Calculations on GeNb2O6 (C2/c, monoclinic) with r2SCAN shifted to the HSE06 gap yield a 589 nm refractive index for polarization 31° off the c-axis of 2.43, a refractive index nb at 589 nm of 2.48 and a refractive index n at 31° from [100] (λ = 589 nm) of 2.72. With r2SCAN shifted to the HSE06 gap, we obtain for AlTc3O12 (R3c) a n⊥c (λ = 589 nm) of 2.04 and a refractive index along the c axis at 589 nm of 1.99. Calculations on Ba4CuInS6 (P21/c, monoclinic) with r2SCAN+rVV10 shifted to the HSE06 gap yield a refractive index nb at 589 nm of 2.36, a 589 nm refractive index for polarization 7° off the c-axis of 2.36 and a refractive index at 589 nm for light polarized almost perpendicular to the bc plane of 2.41. With r2SCAN+rVV10 shifted to the HSE06 gap, we obtain for C3H3NOS2 (P21/c, monoclinic) a 589 nm refractive index for polarization 5° off the c-axis of 1.73, a refractive index nb at 589 nm of 1.93 and a refractive index at 589 nm for light polarized almost perpendicular to the bc plane of 2.30. With r2SCAN shifted to the HSE06 gap + SOC, we obtain for Bi3InTa4O16 (P1, triclinic) a refractive index at 589 nm for light polarized nearly perpendicular to the ab plane of 2.35, a n (λ = 589 nm, E at 3° to b) of 2.36 and a refractive index at 589 nm for light polarized almost perpendicular to the bc plane of 2.43. With r2SCAN+U+rVV10 shifted to the HSE06 gap, we obtain for Ti3SeBr7 (P3) a n⊥c (λ = 589 nm) of 2.55 and a refractive index along the c axis at 589 nm of 2.26. Calculations on KNaVSe3 (C2/c, monoclinic) with r2SCAN+rVV10 shifted to the HSE06 gap yield a RI (589 nm, ⊥ bc plane) of 2.56, a refractive index along the c axis at 589 nm of 3.10 and a refractive index nb at 589 nm of 3.13. Calculations on SrMg2Ga2N4 (Cm, monoclinic) with r2SCAN shifted to the HSE06 gap yield a refractive index nb at 589 nm of 2.34, a 589 nm refractive index for polarization 34° off the c-axis of 2.34 and a refractive index n at 11° from [100] (λ = 589 nm) of 2.38. Calculations on RbNpI4 (P-1, triclinic) with r2SCAN+rVV10 shifted to the HSE06 gap yield a 589 nm refractive index for polarization 16° off the c-axis of 1.91, a n (λ = 589 nm, E at 24° to b) of 2.00 and a refractive index n at 24° from [100] (λ = 589 nm) of 2.07. Calculations on Bi2MgMnS4Br2 (C2/m, monoclinic) with r2SCAN shifted to the HSE06 gap yield a 589 nm refractive index for polarization 23° off the c-axis of 2.66, a refractive index n at 25° from [100] (λ = 589 nm) of 2.95 and a refractive index nb at 589 nm of 3.01. With r2SCAN+U shifted to the HSE06 gap, we obtain for ZnCoF5 (C2/c, monoclinic) a refractive index along the c axis at 589 nm of 1.55, a refractive index nb at 589 nm of 1.61 and a RI (589 nm, ⊥ bc plane) of 1.75. With r2SCAN+rVV10 shifted to the HSE06 gap, we obtain for RbDyGeBr6 (P312, trigonal) a n⊥c (λ = 589 nm) of 2.00 and a refractive index along the c axis at 589 nm of 1.95.